Compound, Symmetry, Functional, Absorption of a small sphere in water (400 to 700 nm) [μm²/μm³], Absorption of a small sphere in water (700 to 1350 nm) [μm²/μm³]
EuZn13, Fm-3c, r²SCAN, 7.9, 2.8
Sc3InS, Pm-3m, r²SCAN, 17, 3.4